First-principles data

Within r²SCAN+SOC, LaBi2Pb (P4/mmm) is found to have a density of states within about 0.4 eV of the Fermi energy of 0.593 states/eV per atom. Within BLYP, Zn$_3$Se$_2$S (Imm2, No. 44) is found to have an alloy formation enthalpy from the F$\bar{4}$3m parent compounds ZnSe and ZnS of 5.524 meV per atom. SrCu$_2$Sb$_2$ (100) (P4/nmm, No. 129) (thickness t = 11.3 Å) was studied in PBEsol, where its E$_{surf}$ equals 0.69 J/m². Within PBE+D3(BJ), Ge$_3$SiC (Cm, No. 8) is found to have a density of states within about 0.4 eV of the Fermi energy of 0.074 states/eV per atom. Within PBEsol, Hf$_3$C$_2$N (I4/mmm, No. 139) is found to have a cell length a of 3.229 angstrom, a unit-cell edge length c of 13.72 angstrom, a theoretical density of 13.31 g/cm^3, a nearest-neighbor distance averaged over all atoms of 2.275 angstrom and a minimum atomic pair distance r$_{min}$ of 2.266 angstrom. Pb$_6$S$_5$Se (10$\bar{1}$0) (P$\bar{3}$m1, No. 164) (thickness t = 3.6 Å) was studied in PBEsol, where its electron affinity χ equals 3.71 eV. Within PBEsol, Cd substituting for Sn (5-fold site) in NaSn5 (P-421m) (5% Cd) is found to have a cell length a of 6.229 angstrom, a unit-cell edge length c of 9.026 angstrom, an avg. dopant–NN distance (5 neighbors) of 2.850 angstrom and a relative change in mean atomic volume of 0.785 %. Within PBEsol, ordered In$_{0.5}$GaAl$_{0.5}$S$_3$ (R3, No. 146) is found to have a formation energy per atom of -0.69 eV/atom.